According to HSE06 on r2SCAN geometries, an In atom (with a share of the trapped electrons; neighbours O at 2.09, 2.23, 2.38 and 2.40 Å; nearest metal Zn at 2.65 Å; 1.89 Å from the defect) at an O vacancy (charge 0; the missing O was bonded to 1 In, 1 Ga and 2 Zn; nearest metals In at 1.9 Å, Zn at 2.0 Å, Zn at 2.2 Å, Ga at 2.3 Å and Zn at 3.6 Å) in reduced-density amorphous InGaZnO₄ (ρ = 5.53 g cm⁻³) (remark: such values missed their lab check, which had only other elements; a learned potential made the glass) has a nuclear quadrupole interaction constant C_Q(¹¹⁵In) of -374 MHz and a quadrupolar asymmetry parameter ηQ of 0.49.
At the r2SCAN+rVV10 level, AlMe2Cl adsorbed on GaAs(100)-(2×2), ending in As dimers with one H each (coverage 0.78 per nm², intact) shows an E_def(surface) of 0.13 eV, an E(adsorbate in adsorbed geometry) − E(relaxed free adsorbate) of 0.32 eV, an interaction energy between the deformed adsorbate and the deformed surface of -1.58 eV and a nonlocal dispersion contribution to the adsorption energy of -0.34 eV.
According to rev-vdW-DF2, the band of the O-H stretch of OH bonded to Hf (one mode per cell) at the reacting site before the step O-H* + HfBr4 → O-HfBr3* + HBr on hydroxylated monoclinic HfO₂(1̄11) slab carrying 2.3 bridging and 2.3 terminal OH groups per square nanometer (1.3 nm² cell) (remark: not checked against measurements) has an absolute IR intensity A per cell (E-field perpendicular to the surface) of 12 km/mol.
At the PBEsol ΔSCF on r2SCAN+rVV10 geometries level, a B atom (bonded to 3 H, and to O of the surface) of intact adsorbed BH3 on α-cristobalite SiO2(101) with 4.9 single silanols per nm² (coverage 0.61 per nm²) (remark: not checked against measurements) shows a B 1s CLS relative to B coordinated to 3 H in an isolated BH₃ molecule of -3.12 eV.
At the r2SCAN+rVV10 level, the reaction C4H7O* + H2O → butanal + OH* at a full inhibitor layer of butanal (bound by butanal → C4H7O* + ½ H2; 5.9 per nm²) on pristine Mo(110) (1.54 nm² cell) (remark: this method missed its lab check on layers' densities and losses; a higher saddle may lie on the way; the reference surface relaxed to a lower form) shows an Ea from the adsorbed state of 0.62 eV and an ETS relative to the separated reactants of 0.41 eV.
According to ωB97X-D3(BJ), gaseous Al(CH3)2Cp has a dipole moment of 0.93 D.
According to a collision-limit estimate on PBE0-D3(BJ), the gas-phase reaction InF3(thf) → InF3 + THF (thf: tetrahydrofuran) (remark: not checked against measurements) has a log10 of an upper bound on the high-pressure rate constant in s⁻¹ at 200 °C of 4.4, a log10 of an upper bound on the high-pressure rate constant in s⁻¹ at 300 °C of 6.7 and a log10 of an upper bound on the high-pressure rate constant in s⁻¹ at 400 °C of 8.3.
According to ωB97M-V//ωB97X-D3(BJ), gaseous CoCl2(NMe3)⁺ (in loosely held pieces, cation of: dichloro(trimethylamine)cobalt) (remark: a ground state's spin is unsure) has a spin multiplicity of the ground state of 5.
At the PBE0-D3(BJ) level, the gas-phase reaction MoOBr4 + H2 → Mo(O)HBr3 + HBr shows a magnitude of the imaginary frequency at the transition state of 56 1/cm, a H···H separation in the TS geometry for the bond undergoing cleavage of 1.049 Å, a d(Mo-Br) of the breaking bond in the transition state of 2.948 Å, a Br-H distance of the forming bond at the TS of 1.587 Å and a Mo-H distance of the forming bond at the TS of 1.737 Å.
According to BEEF-vdW on rescaled rev-vdW-DF2 geometries, Ir(111) with one top-layer Ir atom replaced by C (C relaxes off the site) (remark: the same calculation in rev-vdW-DF2 missed its lab check on pure metals; metastable, as the impurity lies lower away from the site) has a substitutional defect formation energy (μ_C from gaseous CH₄ minus 2 H₂, μ_Ir from bulk solid Ir) of 3.72 eV and an energy of segregation from the corresponding site 4.4 Å deep to this site (negative if favorable) of -0.80 eV.
According to ωB97M-V/SMD//B3LYP-D4 with 12 explicit outer waters, [Co(H₂O)₆]²⁺ + C₅H₁₀NO₂S⁻ = [Co(C₅H₁₀NO₂S)(H₂O)₃]⁺ + 3 H₂O (aqueous) (ligand, in any protonation state: L-methioninate) (remark: this method missed its lab check; the method's mean absolute error on like measurements is 1.8 log units) has a log10 K_assoc at T = 25 °C of 9.6 and a standard Gibbs energy of reaction (ΔrG°) at 25 °C of -54.7 kJ/mol.
At the r2SCAN ΔSCF on r2SCAN+rVV10 geometries level, a surface Ru atom (bonded to 6 Al and 4 Ru, and to C and S of the adsorbate; level with the adsorbate-free surface's top heavy atom) beside intact adsorbed COS on clean (110) surface of RuAl (coverage 1.00 per nm²) (remark: its lab check passed, but had no case like this; its calibration, in a metal, may not carry over; at best metastable, as a reacted form is lower) shows a Ru 3d5/2 core-level binding energy (CLBE, Fermi-level reference, aligned to one measured peak) of 278.94 eV.